Relaxed structures from a DFT study of CH2CHNH2 adsorbed on Co/Si-terminated CoSi2(110)

They can include metastable forms and reference structures, such as a clean host or a free molecule. Learned potentials proposed many of the starting structures, and made any amorphous part.

A slab (C2Co30H5NSi60), relaxed in rev-vdW-DF2 with the first 54 atoms held:
98
Lattice="11.3475 0 0 -3.7825 10.6985 0 0 0 22.5" pbc="T T F"
Co 0 0 6
Si 6.935 0.446 6
Si 9.456 1.337 6
Co 5.043 1.783 6
Si 0.63 2.229 6
Si 3.152 3.12 6
Co -1.261 3.566 6
Si 5.674 4.012 6
Si 8.195 4.904 6
Co 3.783 5.349 6
Si -0.63 5.795 6
Si 1.891 6.687 6
Co -2.522 7.132 6
Si 4.413 7.578 6
Si 6.935 8.47 6
Co 2.522 8.915 6
Si -1.891 9.361 6
Si 0.63 10.253 6
Si 1.261 0.446 7.891
Co 8.195 0.892 7.891
Si 3.783 1.337 7.891
Si 6.304 2.229 7.891
Co 1.891 2.675 7.891
Si 8.826 3.12 7.891
Si 0 4.012 7.891
Co 6.935 4.458 7.891
Si 2.522 4.904 7.891
Si 5.043 5.795 7.891
Co 0.63 6.241 7.891
Si 7.565 6.687 7.891
Si -1.261 7.578 7.891
Co 5.674 8.024 7.891
Si 1.261 8.47 7.891
Si 3.782 9.361 7.891
Co -0.63 9.807 7.891
Si 6.304 10.253 7.891
Co 0 0 9.783
Si 6.935 0.446 9.783
Si 9.456 1.337 9.783
Co 5.043 1.783 9.783
Si 0.63 2.229 9.783
Si 3.152 3.12 9.783
Co -1.261 3.566 9.783
Si 5.674 4.012 9.783
Si 8.195 4.904 9.783
Co 3.783 5.349 9.783
Si -0.63 5.795 9.783
Si 1.891 6.687 9.783
Co -2.522 7.132 9.783
Si 4.413 7.578 9.783
Si 6.935 8.47 9.783
Co 2.522 8.915 9.783
Si -1.891 9.361 9.783
Si 0.63 10.253 9.783
Co 8.22 0.897 11.649
Si 5.066 5.802 11.638
Co 0.606 6.263 11.647
Co 5.657 8.023 11.597
Co -0.615 9.813 11.578
Si 1.27 0.419 11.717
Si 8.82 3.111 11.664
Si 0.005 4.018 11.699
Co 6.925 4.434 11.657
Si 2.491 4.929 11.666
Si 7.551 6.689 11.677
Si -1.288 7.599 11.702
Si 1.278 8.48 11.689
Si 3.769 9.369 11.696
Si 6.298 10.233 11.669
Si 3.823 1.331 11.753
Si 6.287 2.192 11.751
Co 1.889 2.656 11.752
Si 3.251 3.254 13.443
Co 10.033 3.554 13.499
Si 8.207 4.976 13.539
Co 3.843 5.437 13.456
Si -0.704 5.807 13.526
Si 1.915 6.715 13.507
Si 0.577 10.161 13.503
Co 7.57 10.435 13.517
Si 7.046 0.477 13.569
Si 9.538 1.252 13.594
Si 0.557 2.09 13.599
Si 5.682 4.002 13.559
Co 8.74 7.25 13.562
Si 4.393 7.648 13.575
Si 6.707 8.328 13.631
Co 2.516 8.979 13.574
Si -1.711 9.393 13.593
Co 5.076 1.673 13.723
C 1.45 2.11 15.347
C 2.846 2.728 15.255
N 4.013 1.802 15.517
H 1.477 1.069 15.711
H 3.681 0.885 15.835
H 2.933 3.596 15.925
H 0.811 2.676 16.044
H 4.62 2.179 16.252

A slab (C2Co30H5NSi60), relaxed in rev-vdW-DF2 with the first 54 atoms held:
98
Lattice="11.3475 0 0 -3.7825 10.6985 0 0 0 22.5" pbc="T T F"
Co 0 0 6
Si 6.935 0.446 6
Si 9.456 1.337 6
Co 5.043 1.783 6
Si 0.63 2.229 6
Si 3.152 3.12 6
Co -1.261 3.566 6
Si 5.674 4.012 6
Si 8.195 4.904 6
Co 3.783 5.349 6
Si -0.63 5.795 6
Si 1.891 6.687 6
Co -2.522 7.132 6
Si 4.413 7.578 6
Si 6.935 8.47 6
Co 2.522 8.915 6
Si -1.891 9.361 6
Si 0.63 10.253 6
Si 1.261 0.446 7.891
Co 8.195 0.892 7.891
Si 3.783 1.337 7.891
Si 6.304 2.229 7.891
Co 1.891 2.675 7.891
Si 8.826 3.12 7.891
Si 0 4.012 7.891
Co 6.935 4.458 7.891
Si 2.522 4.904 7.891
Si 5.043 5.795 7.891
Co 0.63 6.241 7.891
Si 7.565 6.687 7.891
Si -1.261 7.578 7.891
Co 5.674 8.024 7.891
Si 1.261 8.47 7.891
Si 3.782 9.361 7.891
Co -0.63 9.807 7.891
Si 6.304 10.253 7.891
Co 0 0 9.783
Si 6.935 0.446 9.783
Si 9.456 1.337 9.783
Co 5.043 1.783 9.783
Si 0.63 2.229 9.783
Si 3.152 3.12 9.783
Co -1.261 3.566 9.783
Si 5.674 4.012 9.783
Si 8.195 4.904 9.783
Co 3.783 5.349 9.783
Si -0.63 5.795 9.783
Si 1.891 6.687 9.783
Co -2.522 7.132 9.783
Si 4.413 7.578 9.783
Si 6.935 8.47 9.783
Co 2.522 8.915 9.783
Si -1.891 9.361 9.783
Si 0.63 10.253 9.783
Co 1.867 2.651 11.597
Si 8.805 3.129 11.646
Co 6.954 4.484 11.644
Co 5.631 7.971 11.618
Si 3.813 9.369 11.634
Co -0.61 9.84 11.599
Si 1.254 0.413 11.702
Co 8.216 0.894 11.669
Si 3.803 1.365 11.695
Si 6.302 2.253 11.695
Si -0.007 4.006 11.714
Co 0.631 6.238 11.749
Si 7.561 6.707 11.684
Si -1.253 7.619 11.704
Si 1.254 8.502 11.669
Si 6.317 10.192 11.682
Si 2.532 4.866 11.752
Si 4.99 5.74 11.762
Si 1.999 6.817 13.442
Si 6.893 0.548 13.548
Si 9.571 1.211 13.54
Si 2.993 2.969 13.535
Co 10.011 3.466 13.485
Co 8.735 7.328 13.537
Co 2.599 9.015 13.459
Si 0.669 10.306 13.53
Co 5.026 1.903 13.59
Si 0.622 2.118 13.555
Si 5.801 4.082 13.574
Si 8.218 5.003 13.592
Si -0.754 5.796 13.582
Si 4.417 7.531 13.593
Si 6.688 8.37 13.639
Si -1.638 9.425 13.617
Co 7.625 10.467 13.566
Co 3.77 5.173 13.732
C 0.167 5.684 15.311
C 1.559 6.314 15.251
H 0.224 4.603 15.534
N 2.722 5.387 15.534
H 2.39 4.493 15.91
H 1.621 7.183 15.922
H -0.463 6.141 16.09
H 3.35 5.797 16.233

A slab (C2Co30H5NSi60), relaxed in rev-vdW-DF2 with the first 54 atoms held:
98
Lattice="11.3475 0 0 -3.7825 10.6985 0 0 0 22.5" pbc="T T F"
Co 0 0 6
Si 6.935 0.446 6
Si 9.456 1.337 6
Co 5.043 1.783 6
Si 0.63 2.229 6
Si 3.152 3.12 6
Co -1.261 3.566 6
Si 5.674 4.012 6
Si 8.195 4.904 6
Co 3.783 5.349 6
Si -0.63 5.795 6
Si 1.891 6.687 6
Co -2.522 7.132 6
Si 4.413 7.578 6
Si 6.935 8.47 6
Co 2.522 8.915 6
Si -1.891 9.361 6
Si 0.63 10.253 6
Si 1.261 0.446 7.891
Co 8.195 0.892 7.891
Si 3.783 1.337 7.891
Si 6.304 2.229 7.891
Co 1.891 2.675 7.891
Si 8.826 3.12 7.891
Si 0 4.012 7.891
Co 6.935 4.458 7.891
Si 2.522 4.904 7.891
Si 5.043 5.795 7.891
Co 0.63 6.241 7.891
Si 7.565 6.687 7.891
Si -1.261 7.578 7.891
Co 5.674 8.024 7.891
Si 1.261 8.47 7.891
Si 3.782 9.361 7.891
Co -0.63 9.807 7.891
Si 6.304 10.253 7.891
Co 0 0 9.783
Si 6.935 0.446 9.783
Si 9.456 1.337 9.783
Co 5.043 1.783 9.783
Si 0.63 2.229 9.783
Si 3.152 3.12 9.783
Co -1.261 3.566 9.783
Si 5.674 4.012 9.783
Si 8.195 4.904 9.783
Co 3.783 5.349 9.783
Si -0.63 5.795 9.783
Si 1.891 6.687 9.783
Co -2.522 7.132 9.783
Si 4.413 7.578 9.783
Si 6.935 8.47 9.783
Co 2.522 8.915 9.783
Si -1.891 9.361 9.783
Si 0.63 10.253 9.783
Co 1.877 2.697 11.637
Co 6.918 4.444 11.578
Co 0.699 6.23 11.615
Si 1.225 8.473 11.637
Co -0.677 9.8 11.645
Si 1.258 0.468 11.66
Co 8.208 0.923 11.655
Si 3.763 1.34 11.686
Si 6.276 2.214 11.688
Si 8.829 3.154 11.701
Si -0.009 4.038 11.685
Si 5.031 5.775 11.746
Si 7.579 6.654 11.719
Si -1.218 7.54 11.664
Si 3.782 9.402 11.669
Si 6.304 10.25 11.703
Si 2.593 4.907 11.762
Co 5.683 8.013 11.763
Co 0.056 0.036 13.498
Si 6.877 0.45 13.486
Si 9.518 1.412 13.525
Si 5.763 3.948 13.498
Co -2.341 6.9 13.517
Si 4.245 7.65 13.465
Co 2.396 8.963 13.461
Co 4.982 1.799 13.573
Si 0.574 2.305 13.551
Si 3.068 3.1 13.557
Co -1.288 3.737 13.566
Si 8.015 4.807 13.607
Si 1.92 6.675 13.596
Si 7.093 8.401 13.593
Si -1.906 9.228 13.575
Si 0.542 10.293 13.551
Co 3.871 5.264 13.715
Si -0.331 5.834 13.654
C 4.912 7.493 15.271
C 6.371 7.942 15.356
N 4.653 6.02 15.495
H 5.522 5.541 15.757
H 7.023 7.176 15.808
H 4.279 8.065 15.965
H 6.462 8.846 15.981
H 3.985 5.879 16.259

A slab (C2Co30H5NSi60), relaxed in rev-vdW-DF2 with the first 54 atoms held:
98
Lattice="11.3475 0 0 -3.7825 10.6985 0 0 0 22.5" pbc="T T F"
Co 0 0 6
Si 6.935 0.446 6
Si 9.456 1.337 6
Co 5.043 1.783 6
Si 0.63 2.229 6
Si 3.152 3.12 6
Co -1.261 3.566 6
Si 5.674 4.012 6
Si 8.195 4.904 6
Co 3.783 5.349 6
Si -0.63 5.795 6
Si 1.891 6.687 6
Co -2.522 7.132 6
Si 4.413 7.578 6
Si 6.935 8.47 6
Co 2.522 8.915 6
Si -1.891 9.361 6
Si 0.63 10.253 6
Si 1.261 0.446 7.891
Co 8.195 0.892 7.891
Si 3.783 1.337 7.891
Si 6.304 2.229 7.891
Co 1.891 2.675 7.891
Si 8.826 3.12 7.891
Si 0 4.012 7.891
Co 6.935 4.458 7.891
Si 2.522 4.904 7.891
Si 5.043 5.795 7.891
Co 0.63 6.241 7.891
Si 7.565 6.687 7.891
Si -1.261 7.578 7.891
Co 5.674 8.024 7.891
Si 1.261 8.47 7.891
Si 3.782 9.361 7.891
Co -0.63 9.807 7.891
Si 6.304 10.253 7.891
Co 0 0 9.783
Si 6.935 0.446 9.783
Si 9.456 1.337 9.783
Co 5.043 1.783 9.783
Si 0.63 2.229 9.783
Si 3.152 3.12 9.783
Co -1.261 3.566 9.783
Si 5.674 4.012 9.783
Si 8.195 4.904 9.783
Co 3.783 5.349 9.783
Si -0.63 5.795 9.783
Si 1.891 6.687 9.783
Co -2.522 7.132 9.783
Si 4.413 7.578 9.783
Si 6.935 8.47 9.783
Co 2.522 8.915 9.783
Si -1.891 9.361 9.783
Si 0.63 10.253 9.783
Co 8.179 0.886 11.623
Co 1.929 2.686 11.634
Co 0.579 6.193 11.619
Co 5.69 8.063 11.6
Si 1.271 0.458 11.693
Si 3.782 1.337 11.663
Si 6.299 2.227 11.71
Si 8.865 3.102 11.739
Co 6.898 4.459 11.713
Si 2.501 4.921 11.676
Si 5.036 5.842 11.705
Si 7.542 6.717 11.665
Si -1.252 7.577 11.663
Si 1.266 8.411 11.679
Si 3.775 9.345 11.697
Co -0.611 9.801 11.659
Si 6.335 10.274 11.697
Si -0.024 3.947 11.764
Si 8.3 4.93 13.389
Si 9.383 1.199 13.508
Co 4.995 1.743 13.5
Co 3.636 5.599 13.523
Co -2.487 7.139 13.487
Si -1.917 9.381 13.526
Si 0.732 10.178 13.516
Co 0.02 0.074 13.588
Si 6.915 0.358 13.567
Si 0.822 2.264 13.59
Si 3.162 3.247 13.596
Si 5.481 4.121 13.645
Si -0.634 5.728 13.601
Si 4.638 7.675 13.603
Si 6.968 8.49 13.551
Co 2.565 8.715 13.562
Si 1.601 6.628 13.659
Co -1.14 3.381 13.767
H 7.646 2.853 14.425
C 7.807 3.849 14.878
C 6.441 4.282 15.375
N 9.088 3.671 15.618
H 6.391 5.32 15.739
H 5.97 3.601 16.105
H 9.375 4.518 16.121
H 9.066 2.889 16.284

A slab (C2Co30H5NSi60), relaxed in rev-vdW-DF2 with the first 54 atoms held:
98
Lattice="11.3475 0 0 -3.7825 10.6985 0 0 0 22.5" pbc="T T F"
Co 0 0 6
Si 6.935 0.446 6
Si 9.456 1.337 6
Co 5.043 1.783 6
Si 0.63 2.229 6
Si 3.152 3.12 6
Co -1.261 3.566 6
Si 5.674 4.012 6
Si 8.195 4.904 6
Co 3.783 5.349 6
Si -0.63 5.795 6
Si 1.891 6.687 6
Co -2.522 7.132 6
Si 4.413 7.578 6
Si 6.935 8.47 6
Co 2.522 8.915 6
Si -1.891 9.361 6
Si 0.63 10.253 6
Si 1.261 0.446 7.891
Co 8.195 0.892 7.891
Si 3.783 1.337 7.891
Si 6.304 2.229 7.891
Co 1.891 2.675 7.891
Si 8.826 3.12 7.891
Si 0 4.012 7.891
Co 6.935 4.458 7.891
Si 2.522 4.904 7.891
Si 5.043 5.795 7.891
Co 0.63 6.241 7.891
Si 7.565 6.687 7.891
Si -1.261 7.578 7.891
Co 5.674 8.024 7.891
Si 1.261 8.47 7.891
Si 3.782 9.361 7.891
Co -0.63 9.807 7.891
Si 6.304 10.253 7.891
Co 0 0 9.783
Si 6.935 0.446 9.783
Si 9.456 1.337 9.783
Co 5.043 1.783 9.783
Si 0.63 2.229 9.783
Si 3.152 3.12 9.783
Co -1.261 3.566 9.783
Si 5.674 4.012 9.783
Si 8.195 4.904 9.783
Co 3.783 5.349 9.783
Si -0.63 5.795 9.783
Si 1.891 6.687 9.783
Co -2.522 7.132 9.783
Si 4.413 7.578 9.783
Si 6.935 8.47 9.783
Co 2.522 8.915 9.783
Si -1.891 9.361 9.783
Si 0.63 10.253 9.783
Co 8.193 0.902 11.605
Co 1.9 2.684 11.595
Co 0.61 6.199 11.621
Si -1.235 7.593 11.639
Co -0.63 9.819 11.616
Si 1.253 0.457 11.684
Si 3.786 1.346 11.69
Si 6.304 2.205 11.687
Si 2.528 4.906 11.694
Si 5.047 5.811 11.678
Si 7.561 6.716 11.678
Co 5.666 8.049 11.669
Si 1.255 8.446 11.688
Si 3.746 9.374 11.705
Si 6.316 10.272 11.68
Si 8.883 3.11 11.8
Si -0.026 3.967 11.771
Co 6.984 4.458 11.764
Si 5.527 3.965 13.413
Si 9.333 1.187 13.54
Co 5.036 1.752 13.55
Si -0.602 5.794 13.545
Co -2.456 7.202 13.476
Si 4.37 7.567 13.491
Si 7.014 8.531 13.506
Co -0.016 0.097 13.577
Si 6.959 0.438 13.575
Si 0.842 2.229 13.566
Si 3.11 3.088 13.6
Si 8.277 4.987 13.59
Co 3.759 5.36 13.556
Si 1.803 6.657 13.578
Co 2.476 8.897 13.567
Si -1.887 9.446 13.557
Si 0.562 10.22 13.553
Co -1.177 3.373 13.825
C 9.011 3.343 15.5
C 8.054 4.492 15.461
H 8.632 2.376 15.838
N -0.987 3.587 15.816
H 7.039 4.188 15.75
H -0.72 4.522 16.135
H 8.365 5.335 16.099
H -0.459 2.836 16.261
